crystal	space group	system	method	result
tetragonal Ti2Pt9In	P4/mmm	neutral Ti monovacancy, 24 atoms/cell	PBEsol	N(E) within ~0.4 eV of EF 0.620 states/eV per atom
La3Ir7Cu2	C2/m	neutral Ir vacancy (7-fold site), 36-atom cell	optPBE-vdW	N(E) within ~0.4 eV of EF 0.674 states/eV per atom
rhombohedral Sr4MgIn3	R-3m	-	PET-OMat-S (machine-learned potential)	K0 25 GPa
orthorhombic Sc2SiS	Cmcm	neutral Sc monovacancy (7-fold site), 32 atoms/cell	HSE06	N(E) within ~0.4 eV of EF 0.370 states/eV per atom
SrAg2Zn	R3m	(11-20) surface, 4.5 Å film	MS-B86bl	N(E) within ~0.2 eV of EF 0.322 states/eV per atom
orthorhombic Ga2PAs	Pmc2_1	neutral P monovacancy (site 1 of 2), relative to the pure elements, supercell of 32 atoms	PET-OMat-S+D3(BJ) (machine-learned potential)	E_form 3.0 eV
hexagonal Hf4AuGeN2	P-6m2	neutral Ge monovacancy, relative to the pure elements, supercell of 32 atoms	PET-MAD-S 1.6 (machine-learned potential)	E_form 1.9 eV
Fe3Pt	Pm-3n	Al substituting for Fe, 1 in 24	PBEsol	N(E) within ~0.4 eV of EF 0.868 states/eV per atom; spin polarization around the Fermi energy -43.57 %; net spin magnetisation per cell 63.81 Bohr magnetons; max. atomic spin moment ms 2.699 Bohr magnetons
ScVO3	R-3	(10-11) surface, 8.5 Å film	HSE06	total magnetic moment per atom 0.4 μ_B/atom
Ag4Cu2AsPSe8	C2	-	PBEsol	calculated bandgap energy 0.0 eV
monoclinic Ge7S3Se4	Cm	-	r2SCAN	calculated maximum bandgap in the neighbourhood of the Fermi energy 0.295 eV; calculated highest occupied to lowest unoccupied eigenvalue gap 0.295 eV
orthorhombic Ta5Ru6Cu	Immm	neutral Ru monovacancy (14-fold site), relative to the pure elements, supercell of 24 atoms	PET-OMat-S (machine-learned potential)	E_form 1.7 eV